Computed values

LAK gives neutral indium on the arsenic site (next to 3 Al and 1 In) in ordered In0.6Ga0.2Al0.2As (Cm) (30-atom cell) a calculated energy separation between the highest filled and lowest empty states of 0.000 eV.
r²SCAN+D3(BJ) gives InGaN2 (C2/m) (remark: doubtful) a hole conductivity effective mass (directional harmonic mean) of 0.603 m₀.
DFT (PBEsol) gives Al4As3P (P-43m) a conduction-band effective mass of 0.30 m₀.
DFT (PBEsol) gives the (010) surface of ZrTiSi4 (Amm2) (5.4 Å film) a near-Fermi-level density of states (DOS, window half-width ≈ 0.2 eV) of 0.820 states/eV per atom.
r2SCAN meta-GGA predicts that Al2Si (P-3m1) (remark: doubtful: it includes the strain energy of another functional's geometry) has an E_form of 0.2 eV/atom.
DFT (PBE) gives CSc2Se(11-20) surface (R3m) (5.7 Å film) an electron affinity (EA) of 2.9 eV.
SevenNet-l3i5 (machine-learned potential) gives a (001)-oriented surface of naquite (FeSi) (4.4 Å film) a surface energy of 1.9 J/m2.
DFT-LDA gives a neutral Cu-on-Mg antisite (next to 12 Cu and 4 Mg) in Mg3CdCu8 (P-4m2) (24-atom cell) a near-Fermi-level density of states (DOS, window half-width ≈ 0.4 eV) of 0.359 states/eV per atom.